Simulation summary

r²SCAN gives CdGaAsS (R3m) (+2% biaxial strain in the (0001) plane, other dimensions held) a strain energy per atom of 8.164 meV/atom and an average in-plane normal stress (+ tensile, − compressive) of 2.811 GPa.

BEEF-vdW gives hexagonal lithium vanadium telluride (LiVTe2) (No. 194) (under biaxial strain of +2% in the (0001) plane) a strain energy per atom of 5.308 meV/atom and an average in-plane normal stress (+ tensile, − compressive) of 2.021 GPa.

TM gives orthorhombic strontium oxide (SrO2) (No. 63) (under uniaxial strain of +1.5% in the [001] direction) (remark: doubtful: it relaxed to a cell whose proportions differ from the given one's by over 8%) a strain energy per atom of 1.665 meV/atom and a uniaxial normal stress (compression negative) of 2.341 GPa.

r²SCAN predicts that AgGaTe2 (I-42d) (-1.5% uniaxial strain along [110]) has a strain energy per atom of 1.094 meV/atom and a uniaxial normal stress (compression negative) of -0.760 GPa.

r2SCAN-L gives fct FePt (under uniaxial strain of +3% in the [100] direction) (remark: doubtful) a strain energy per atom of 8.241 meV/atom.

HSEsol gives monoclinic InGa3P2Sb2 (No. 6) (-4.5% strain along the [100] axis, no transverse cell relaxation) a strain energy per atom of 24.02 meV/atom and a uniaxial normal stress (compression negative) of -7.044 GPa.

r²SCAN predicts that Ta2O5 (Cmmm) (+1.8% shear strain between [100] and [010]) has a strain energy per atom of 0.204 meV/atom and a shear stress τ of 0.263 GPa.

r²SCAN predicts that monoclinic mercury zinc cadmium selenide (HgZnCdSe3) (No. 9) (under uniaxial strain of -1% in the [010] direction) has a strain energy per atom of 0.446 meV/atom and a uniaxial normal stress (compression negative) of -0.532 GPa.

PET-OMAD-S (machine-learned potential) gives monoclinic Cd2MgHg2ZnS6 (No. 8) (under biaxial strain of -2% in the (001) plane) a strain energy per atom of 4.453 meV/atom and an average in-plane normal stress (+ tensile, − compressive) of -1.525 GPa.

N12 predicts that AuBiS2 (R-3m) (-1.5% biaxial strain in the (0001) plane) has a strain energy per atom of 2.307 meV/atom and an average in-plane normal stress (+ tensile, − compressive) of -0.741 GPa.

MACE-MPA-0 (machine-learned potential) gives orthorhombic strontium platinum oxide (SrPtO3) (No. 74) (under biaxial strain of +2% in the (100) plane) a strain energy per atom of 7.795 meV/atom and an average in-plane normal stress (+ tensile, − compressive) of 4.694 GPa.

r²SCAN predicts that L12-ordered Au3Cu (under biaxial strain of +2% in the (110) plane) has a strain energy per atom of 6.015 meV/atom and an average in-plane normal stress (+ tensile, − compressive) of 3.386 GPa.

PET-OMat-S (machine-learned potential) predicts that monoclinic Ba2BiTaO6 (under uniaxial strain of -1% in the [001] direction) has a strain energy per atom of 0.797 meV/atom and a uniaxial normal stress (compression negative) of -1.553 GPa.

PBEsol gives monoclinic lead tin sulfide (Pb3SnS4) (No. 12) (under biaxial strain of +0.75% in the (001) plane) a strain energy per atom of 0.892 meV/atom and an average in-plane normal stress (+ tensile, − compressive) of 0.705 GPa.

PET-OMat-S (machine-learned potential) predicts that tetragonal calcium chromium manganese phosphide (CaCrMnP2) (No. 119) (+3% (100) biaxial strain, out-of-plane dimension fixed) has a strain energy per atom of 10.10 meV/atom and an average in-plane normal stress (+ tensile, − compressive) of 3.168 GPa.

r²SCAN predicts that Zn2Cd3SSe4 (Imm2) (-0.75% biaxial strain in the (001) plane) has a strain energy per atom of 0.512 meV/atom and an average in-plane normal stress (+ tensile, − compressive) of -0.432 GPa.

r²SCAN gives trigonal rubidium potassium sodium arsenide (RbK3Na2As2) (No. 156) (under uniaxial strain of -3% in the [11-20] direction) a strain energy per atom of 3.039 meV/atom and a uniaxial normal stress (compression negative) of -0.993 GPa.

PET-OMAD-S+D3(BJ) (machine-learned potential) predicts that orthorhombic cesium magnesium silver sulfide (CsMgAgS2) (No. 67) (+3% (010) biaxial strain, out-of-plane dimension fixed) has a strain energy per atom of 8.727 meV/atom and an average in-plane normal stress (+ tensile, − compressive) of 1.757 GPa.

r²SCAN predicts that tetragonal BaO2 (No. 139) (under biaxial strain of -3% in the (110) plane) has a strain energy per atom of 18.50 meV/atom and an average in-plane normal stress (+ tensile, − compressive) of -6.069 GPa.

PBEsol gives monoclinic lead cadmium zinc selenide (PbCd2ZnSe4) (No. 6) (under biaxial strain of +1.2% in the (001) plane) a strain energy per atom of 1.264 meV/atom and an average in-plane normal stress (+ tensile, − compressive) of 0.591 GPa.

SevenNet-0 (machine-learned potential) gives monoclinic lead cadmium selenide (Pb3CdSe4) (No. 12) (under biaxial strain of -1.5% in the (010) plane) a strain energy per atom of 2.829 meV/atom and an average in-plane normal stress (+ tensile, − compressive) of -1.104 GPa.

PET-OMAD-S (machine-learned potential) gives Al3P2As (Imm2) (+1.6% biaxial strain in the (001) plane, other dimensions held) a strain energy per atom of 5.705 meV/atom and an average in-plane normal stress (+ tensile, − compressive) of 2.605 GPa.

BLYP predicts that hexagonal Ca2Cu2PAs (No. 187) (under uniaxial strain of +1.6% in the [1-100] direction) has a strain energy per atom of 2.070 meV/atom and a uniaxial normal stress (compression negative) of 2.017 GPa.

PET-OMat-S (machine-learned potential) predicts that ilmenite-type MnNiO3 (No. 148) (under biaxial strain of -2% in the (0001) plane) has a strain energy per atom of 8.741 meV/atom and an average in-plane normal stress (+ tensile, − compressive) of -7.274 GPa.